Calculated properties

hexagonal NiV3Nb2 (P6_3/mmc, hexagonal)
functional: r²SCAN
incompressibility: 203 GPa

triclinic OsLa6Cl10 (P-1, triclinic)
functional: r2SCAN+rVV10
incompressibility: 26 GPa